At the LDA level, MoInO$_4$F (C2/m) (P = 1.5 GPa) shows a calculated band gap E$_g$ of 3.5 eV.
According to HSE06, BiScS$_3$ (R3c) (+1.6% strain along the [1-100] axis, no transverse cell relaxation) has a calculated band gap E$_g$ of 2.5 eV.
At the optB88-vdW level, AsSe2 (P21) shows a calculated band gap E$_g$ of 0.7 eV.
According to DD-r2SCANH, K$_4$SiCN$_4$ (C2/m) has a calculated band gap E$_g$ of 4.0 eV.
At the HSE06+D3(BJ) level, ZrHfS$_4$ (P-3m1) shows a calculated band gap E$_g$ of 1.7 eV.
At the LDA level, YLa$_2$O$_3$ (P-3m1) (-1.2% biaxial strain parallel to (0001)) shows a calculated band gap E$_g$ of 0.0 eV.
In the lab, unstrained WS2 (3R, R3m) shows an optical gap of 2.07 eV. At the HSE06+D3(BJ) level, 3R-WS2 (R3m) (+1% uniaxial strain along [11-20], other dimensions held) shows a calculated band gap E$_g$ of 1.5 eV.
At the HSE06 level, HgMg$_3$Te$_4$ (P-43m) (+3% strain along the [001] axis, no transverse cell relaxation) shows a calculated band gap E$_g$ of 1.8 eV.